Task: estimate the r2SCAN+rVV10 result for Th2K2Se5 [#63].
Answer: bulk modulus B 34 GPa

Q: What does r²SCAN give for the (100) facet of In3AuMg6 [#11]?
A: The surface energy is 0.70 J m-2.

Q: What does r2SCAN+rVV10 give for Cu2YLiSb2 [#164]?
A: The mass density is 6.70 g/cm3, the decomposition energy ΔE_d (compound minus competing phases) is 22 meV per atom, the cohesive energy (E_coh) is 3.92 eV/atom and the density of states at the Fermi energy is 0.08 per eV per atom.

Task: estimate the r2SCAN+U result for braunite Mn7SiO12.
Answer: net spin moment 1.45 Bohr magnetons per atom

Task: estimate the r²SCAN result for Sn3BaO4 [#190].
Answer: net spin moment 0.00 Bohr magnetons per atom

Q: What does r²SCAN give for BiErO3 [#73] (ISPIN = 1)?
A: The mass density is 8.96 g/cm3.

Task: estimate the r2SCAN+rVV10 result for ZrSc3N4 [#65].
Answer: mass density 5.11 g/cm3, decomposition energy ΔE_d (compound minus competing phases) -1 meV per atom, cohesive energy (E_coh) 6.97 eV/atom and density of states at the Fermi energy 0.15 per eV per atom

Q: What does r²SCAN give for the (01-13) surface of BaLa2O2 [P-3m1]?
A: The surface energy is 0.48 J m-2.